Computed values

[r2SCAN meta-GGA] low-density a-InGaZnO4 (ρ = 5.24 g/cm³), O atom (bonded to 1 In and 2 Ga; 2.86 Å from the defect) at an O vacancy holding two H (charge +2; as one H on metal and a hydroxyl; the missing O was bonded to 1 In, 1 Ga and 1 Zn; nearest metals Ga at 1.6 Å, Zn at 2.0 Å, Zn at 3.0 Å, In at 3.0 Å and In at 3.6 Å) (remark: not checked against measurements; a learned potential made the glass; without the cell's charged background, about 0.2 eV higher per unit of positive charge; with the core hole its sign may differ): initial-state oxygen 1s core-electron binding energy minus its mean value in the film without defects = 0.14 eV, change in the atom's initial-state O 1s binding energy on introducing the defect = 0.07 eV
[r2SCAN meta-GGA] amorphous 1:3:6 indium-gallium-zinc oxide, O atom (bonded to 2 Ga and 1 Zn; 3.77 Å from the defect) at interstitial H (charge -1; as a hydroxyl; nearest metals Ga at 2.3 Å, Zn at 2.4 Å, Zn at 2.7 Å, Zn at 2.8 Å and In at 3.0 Å) (remark: not checked against measurements; a learned potential made the glass; metals trap two of the electrons, and in HSE06 such forms are almost never as stable as charge +1; without the cell's charged background, about 0.2 eV higher per unit of positive charge; with the core hole its sign may differ): initial-state oxygen 1s core-electron binding energy minus its mean value in the film without defects = -0.13 eV, change in the atom's initial-state O 1s binding energy on introducing the defect = 0.10 eV
[r2SCAN meta-GGA] amorphous oxide of In and Zn in the atomic ratio 1:1, O atom (bonded to 3 In; 2.10 Å from the defect) at an O vacancy (charge +2; the missing O was bonded to 3 In and 1 Zn; nearest metals In at 2.1 Å, Zn at 2.5 Å, In at 2.6 Å, In at 2.6 Å and In at 3.5 Å) (remark: not checked against measurements; a learned potential made the glass; includes a lasting rearrangement of the glass; without the cell's charged background, about 0.2 eV higher per unit of positive charge; with the core hole its sign may differ): initial-state oxygen 1s core-electron binding energy minus its mean value in the film without defects = -0.55 eV, change in the atom's initial-state O 1s binding energy on introducing the defect = -0.30 eV
[r2SCAN meta-GGA] amorphous 1:3:2 indium-gallium-zinc oxide, O atom (bonded to 1 In and 2 Ga; 3.16 Å from the defect) at an O vacancy (charge +2; the missing O was bonded to 1 In, 1 Ga and 1 Zn; nearest metals In at 2.2 Å, Ga at 2.5 Å, Zn at 2.7 Å, Zn at 3.0 Å and Ga at 3.8 Å) (remark: not checked against measurements; a learned potential made the glass; includes a lasting rearrangement of the glass; without the cell's charged background, about 0.2 eV higher per unit of positive charge; with the core hole its sign may differ): initial-state oxygen 1s core-electron binding energy minus its mean value in the film without defects = -0.10 eV, change in the atom's initial-state O 1s binding energy on introducing the defect = 0.52 eV
[r2SCAN meta-GGA] amorphous In-Ga-Zn oxide (In:Ga:Zn = 2:2:1), O atom (bonded to 3 In; to 3 In and 1 Zn without the defect; 3.98 Å from the defect) at interstitial H (charge -1; as a hydroxyl; nearest metals Zn at 2.5 Å, In at 2.7 Å, Zn at 2.7 Å, In at 3.0 Å and Ga at 3.1 Å) (remark: not checked against measurements; a learned potential made the glass; metals trap two of the electrons, and in HSE06 such forms are almost never as stable as charge +1; without the cell's charged background, about 0.2 eV higher per unit of positive charge; with the core hole its sign may differ): initial-state oxygen 1s core-electron binding energy minus its mean value in the film without defects = 0.06 eV, change in the atom's initial-state O 1s binding energy on introducing the defect = 0.12 eV
[r2SCAN meta-GGA] glassy Ga2O3, O atom (bonded to 3 Ga; 3.24 Å from the defect) at an O vacancy (charge 0; the missing O was bonded to 3 Ga; nearest metals Ga at 1.4 Å, Ga at 1.5 Å, Ga at 2.3 Å, Ga at 3.2 Å and Ga at 3.6 Å) (remark: not checked against measurements; a learned potential made the glass; with the core hole its sign may differ): initial-state oxygen 1s core-electron binding energy minus its mean value in the film without defects = -0.69 eV, change in the atom's initial-state O 1s binding energy on introducing the defect = -0.16 eV
[r2SCAN meta-GGA] amorphous oxide of Ga and Zn in the atomic ratio 1:5, O atom (bonded to 1 Ga and 3 Zn; 3.78 Å from the defect) at interstitial H (charge +1; as a hydroxyl; nearest metals Zn at 2.3 Å, Zn at 2.4 Å, Zn at 2.5 Å, Zn at 2.7 Å and Zn at 3.0 Å) (remark: not checked against measurements; a learned potential made the glass; without the cell's charged background, about 0.2 eV higher per unit of positive charge; with the core hole its sign may differ): initial-state oxygen 1s core-electron binding energy minus its mean value in the film without defects = 0.56 eV, change in the atom's initial-state O 1s binding energy on introducing the defect = 0.22 eV
[r2SCAN meta-GGA] amorphous 4:1:1 indium-gallium-zinc oxide, O atom (bonded to 3 In and 1 Ga; 3.37 Å from the defect) at interstitial H (charge -1; as a hydroxyl; nearest metals In at 2.4 Å, Zn at 2.6 Å, In at 2.8 Å, In at 2.8 Å and In at 3.1 Å) (remark: not checked against measurements; a learned potential made the glass; metals trap two of the electrons, and in HSE06 such forms are almost never as stable as charge +1; includes a lasting rearrangement of the glass; without the cell's charged background, about 0.2 eV higher per unit of positive charge; with the core hole its sign may differ): initial-state oxygen 1s core-electron binding energy minus its mean value in the film without defects = -0.28 eV, change in the atom's initial-state O 1s binding energy on introducing the defect = 0.02 eV
[r2SCAN meta-GGA] amorphous 3:1:1 indium-gallium-zinc oxide, O atom (bonded to 2 In and 1 Zn; 3.92 Å from the defect) at an O vacancy holding one H (charge -1; as H on metal; the missing O was bonded to 2 In and 1 Zn; nearest metals Ga at 1.1 Å, Zn at 1.8 Å, Zn at 2.0 Å, In at 3.3 Å and Zn at 3.4 Å) (remark: not checked against measurements; a learned potential made the glass; it may ionize in a larger cell; metals trap two of the electrons, and in HSE06 such forms are almost never as stable as charge +1; without the cell's charged background, about 0.2 eV higher per unit of positive charge; with the core hole its sign may differ): initial-state oxygen 1s core-electron binding energy minus its mean value in the film without defects = -0.30 eV, change in the atom's initial-state O 1s binding energy on introducing the defect = 0.08 eV
[r2SCAN meta-GGA] amorphous In-Zn oxide (In:Zn = 2:1), O atom (bonded to 2 In and 1 Zn; 3.16 Å from the defect) at an O vacancy holding one H (charge +1; as H on metal; the missing O was bonded to 3 In; nearest metals In at 1.8 Å, In at 2.1 Å, In at 3.5 Å, In at 3.6 Å and In at 3.6 Å) (remark: not checked against measurements; a learned potential made the glass; includes a lasting rearrangement of the glass; without the cell's charged background, about 0.2 eV higher per unit of positive charge; with the core hole its sign may differ): initial-state oxygen 1s core-electron binding energy minus its mean value in the film without defects = 0.11 eV, change in the atom's initial-state O 1s binding energy on introducing the defect = -0.01 eV
[r2SCAN meta-GGA] amorphous 4:2:3 indium-gallium-zinc oxide, O atom (bonded to 1 In and 2 Ga; 2.41 Å from the defect) at interstitial H (charge -1; as H on metal; nearest metals In at 1.7 Å, In at 2.1 Å, Zn at 2.9 Å, Ga at 3.0 Å and In at 3.1 Å) (remark: not checked against measurements; a learned potential made the glass; usually not the lowest form at this charge; without the cell's charged background, about 0.2 eV higher per unit of positive charge; with the core hole its sign may differ): initial-state oxygen 1s core-electron binding energy minus its mean value in the film without defects = 0.53 eV, change in the atom's initial-state O 1s binding energy on introducing the defect = 0.19 eV
[r2SCAN meta-GGA] amorphous 1:1:2 indium-gallium-zinc oxide, O atom (bonded to 2 Ga and 1 Zn; 3.99 Å from the defect) at interstitial H (charge -1; as a hydroxyl; nearest metals Ga at 2.3 Å, Zn at 2.4 Å, Zn at 2.5 Å, Zn at 2.5 Å and In at 3.1 Å) (remark: not checked against measurements; a learned potential made the glass; it may ionize in a larger cell; metals trap two of the electrons, and in HSE06 such forms are almost never as stable as charge +1; without the cell's charged background, about 0.2 eV higher per unit of positive charge; with the core hole its sign may differ): initial-state oxygen 1s core-electron binding energy minus its mean value in the film without defects = -0.12 eV, change in the atom's initial-state O 1s binding energy on introducing the defect = 0.12 eV
[r2SCAN meta-GGA] amorphous oxide of In and Ga in the atomic ratio 1:1, O atom (neighbours Ga at 1.84 Å (which has 4 O), Ga at 1.85 Å (4 O), In at 2.10 Å (6 O)), pristine, quenched model 4 (remark: not checked against measurements; a learned potential made the glass): initial-state oxygen 1s core-electron binding energy minus its mean value in the film without defects = 0.01 eV
[r2SCAN meta-GGA] amorphous In-Ga-Zn oxide (In:Ga:Zn = 2:1:3), O atom (bonded to 3 In and 1 Zn; 3.76 Å from the defect) at interstitial H (charge -1; as a hydroxyl; nearest metals Zn at 2.5 Å, Zn at 2.5 Å, Zn at 2.6 Å, In at 2.7 Å and In at 2.7 Å) (remark: not checked against measurements; a learned potential made the glass; metals trap two of the electrons, and in HSE06 such forms are almost never as stable as charge +1; includes a lasting rearrangement of the glass; without the cell's charged background, about 0.2 eV higher per unit of positive charge; with the core hole its sign may differ): initial-state oxygen 1s core-electron binding energy minus its mean value in the film without defects = 0.17 eV, change in the atom's initial-state O 1s binding energy on introducing the defect = 0.01 eV
[r2SCAN meta-GGA] amorphous oxide of In and Zn in the atomic ratio 1:3, O atom (neighbours Zn at 1.88 Å (which has 3 O), Zn at 2.06 Å (4 O), Zn at 2.06 Å (4 O), In at 2.19 Å (6 O)), pristine, quenched model 4 (remark: not checked against measurements; a learned potential made the glass): initial-state oxygen 1s core-electron binding energy minus its mean value in the film without defects = 0.18 eV